First-principles data

At the HSE06 on r²SCAN geometries level, an O atom (bonded to 2 In and 3 Zn; to 1 In and 3 Zn without the defect; 1.83 Å from the defect) at interstitial H (charge -1; as a hydroxyl; nearest metals Zn at 2.2 Å, Zn at 2.3 Å, In at 2.5 Å, In at 2.6 Å and In at 2.7 Å) in amorphous InGaZnO4 (cooled at 270 K/ps) (remark: such values missed their lab check; a learned potential made the glass; metals trap two of the electrons, and in HSE06 such forms are almost never as stable as charge +1; includes a lasting rearrangement of the glass) shows a quadrupole coupling C_Q of ¹⁷O of -2.67 MHz.

At the HSE06 on r²SCAN geometries level, an O atom (bonded to 3 Ga; 3.93 Å from the defect) at interstitial H (charge -1; as a hydroxyl; nearest metals Zn at 2.5 Å, Ga at 2.5 Å, Ga at 2.6 Å, Ga at 2.8 Å and Ga at 3.2 Å) in amorphous mixed oxide of indium, gallium and zinc in the atomic proportions 2:3:1 (remark: such values missed their lab check; a learned potential made the glass; metals trap two of the electrons, and in HSE06 such forms are almost never as stable as charge +1) shows a quadrupole coupling C_Q of ¹⁷O of 6.36 MHz.

At the HSE06 on r²SCAN geometries level, an O atom (bonded to 3 Zn; to 4 Zn without the defect; 1.61 Å from the defect) at an O vacancy holding one H (charge +1; as H on metal; the missing O was bonded to 4 Zn; nearest metals Zn at 2.1 Å, Zn at 2.3 Å, Zn at 2.4 Å, Zn at 2.6 Å and Zn at 3.3 Å) in amorphous mixed oxide of indium, gallium and zinc in the atomic proportions 1:1:4 (remark: such values missed their lab check; a learned potential made the glass; includes a lasting rearrangement of the glass) shows a quadrupole coupling C_Q of ¹⁷O of 4.44 MHz.

According to LAK on r²SCAN geometries, an O atom (bonded to 1 In, 1 Ga and 1 Zn at 1.83 to 2.06 Å) in amorphous In-Ga-Zn oxide (In:Ga:Zn = 3:1:1) (defect-free, quenched sample 3) (remark: such values missed their lab check; a learned potential made the glass) has a quadrupole coupling C_Q of ¹⁷O of 5.33 MHz.

According to HSE06 on r²SCAN geometries, an O atom (bonded to 3 Ga and 1 Zn; 3.22 Å from the defect) at interstitial H (charge -1; as a hydroxyl; nearest metals Ga at 2.5 Å, Ga at 2.6 Å, Ga at 2.6 Å, Ga at 2.6 Å and In at 2.6 Å) in amorphous In-Ga-Zn oxide (In:Ga:Zn = 1:2:1) (remark: such values missed their lab check; a learned potential made the glass; metals trap two of the electrons, and in HSE06 such forms are almost never as stable as charge +1) has a quadrupole coupling C_Q of ¹⁷O of 2.65 MHz.

According to LAK on r²SCAN geometries, an O atom (bonded to 4 In and 1 Zn; to 3 In and 1 Zn without the defect; 3.89 Å from the defect) at an O vacancy holding one H (charge +1; as H on metal; the missing O was bonded to 3 In and 1 Ga; nearest metals In at 2.0 Å, In at 2.2 Å, In at 2.3 Å, Ga at 2.8 Å and Zn at 3.2 Å) in amorphous In-Ga-Zn oxide (In:Ga:Zn = 3:1:2) (remark: such values missed their lab check; a learned potential made the glass; the sign means little, as η is near 1) has a quadrupole coupling C_Q of ¹⁷O of -1.51 MHz.

At the LAK on r²SCAN geometries level, an O atom (bonded to 3 In and 1 Zn at 2.00 to 2.40 Å) in amorphous mixed oxide of indium, gallium and zinc in the atomic proportions 2:1:1 (no defects, quench #1) (remark: such values missed their lab check; a learned potential made the glass) shows a quadrupole coupling C_Q of ¹⁷O of 3.62 MHz.

According to HSE06 on r²SCAN geometries, an O atom (bonded to 1 In and 2 Ga; 2.49 Å from the defect) at an O vacancy holding two H (charge 0; as two H on metals; the missing O was bonded to 3 In and 1 Ga; nearest metals Ga at 1.9 Å, In at 2.2 Å, In at 2.3 Å, In at 2.5 Å and In at 3.4 Å) in indium gallium oxide (amorphous, 2 In per 1 Ga) (remark: such values missed their lab check; a learned potential made the glass; the sign means little, as η is near 1) has a quadrupole coupling C_Q of ¹⁷O of -3.87 MHz.

At the HSE06 on r²SCAN geometries level, an O atom (bonded to 3 Ga; 3.08 Å from the defect) at interstitial H (charge -1; as a hydroxyl; nearest metals Ga at 2.4 Å, Ga at 2.5 Å, Ga at 2.9 Å, In at 3.1 Å and Ga at 3.3 Å) in amorphous mixed oxide of indium, gallium and zinc in the atomic proportions 1:4:1 (remark: such values missed their lab check; a learned potential made the glass; metals trap two of the electrons, and in HSE06 such forms are almost never as stable as charge +1) shows a quadrupole coupling C_Q of ¹⁷O of -4.10 MHz.

According to r²SCAN with semicore states, an O atom (bonded to 2 In and 2 Zn at 1.99 to 2.30 Å) in indium zinc oxide (amorphous, 1 In per 3 Zn) (no defects, quench #4) (remark: such values missed their lab check; a learned potential made the glass) has a quadrupole coupling C_Q of ¹⁷O of 1.88 MHz.